Computed values

HSE06 on r2SCAN geometries gives a Ga atom (neighbours O at 1.83, 1.83 and 1.86 Å; H at 1.67 Å; nearest metal In at 3.02 Å; 1.67 Å from the defect) at an O vacancy holding one H (charge +1; as H on metal; the missing O was bonded to 2 In, 1 Ga and 1 Zn; nearest metals Ga at 1.7 Å, Zn at 2.0 Å, In at 2.6 Å, In at 2.9 Å and Ga at 3.2 Å) in InGaZnO4 (amorphous, low density, 5.53 g/cm³) (remark: such values missed their lab check; a learned potential made the glass) a quadrupole coupling C_Q of ⁷¹Ga of -16.0 MHz and a field-gradient asymmetry η of 0.63.